Computed values

Compound; Case; Method; Remark; EB(W 4f7/2) (EF = 0, calibrated to one experimental line) [eV]; W 4f7/2 binding energy shift relative to the substrate peak [eV]
adsorbate-free W (110) facet; "surface W atom (bonded to 10 W, and to Cl of the adsorbate; level with the adsorbate-free surface's top heavy atom; one of 3 alike) beside reacted TaCl5 (split into Cl4Ta (on W) and Cl (on W)), 0.88 nm⁻² coverage"; PBEsol ΔSCF on r²SCAN+rVV10 geometries; "its lab check passed, but had no case like this; other products may be lower"; 31.24; -0.15